When Al2Co4FeMo in R-3m is calculated with AM05, the magnetic moment per atom is 0.92 μB/atom. When Y2RuNiGe4 in Amm2 is calculated with PBEsol, the mass density is 7.219 g cm⁻³, the mean distance to the closest neighbouring atom is 2.519 Å, the cell length a is 4.163 Å, the unit-cell parameter b is 4.107 Å, the unit-cell parameter c is 16.90 Å and the average Ru-site bond length (5 nearest neighbors) is 2.427 Å. When Mg2Y2Rh4SnSi3 in P-1 (P-1 order with 42% unlike pairs) is calculated with r2SCAN, the atomic volume is 17.6 Å3/atom. When La5P4Sb in C2/m (+1% biaxial strain in the (001) plane) is calculated with vdW-DF-cx (remark: doubtful: the average over energy may be far from the value at the Fermi level itself, and can even change the other way), the electronic density of states near the Fermi level (within about 0.2 eV) is 0.161 states/eV per atom.